Calculations on cubic PbZrO3 (space group Pm-3m) (started as Pmmm) with PBE yield a ΔE (vs. P4mm phase) of 38.23 meV per atom. Calculations on CuNi3Zn4 (space group I4/mmm) (-0.8% biaxial strain in the (001) plane) with PBEsol yield a volume per atom of 11.7 A^3/atom. With MACE-MPA-0 (machine-learned potential), we obtain for AgNiAu2 (space group Pmm2) (at 16 gigapascals) a volume per atom of 14.9 A^3/atom. With PBEsol, we obtain for ordered Si0.5Ge0.5 (space group Imm2) (uniaxial strain ∥ [100]: -0.8%) an electron effective mass of 0.25 m₀.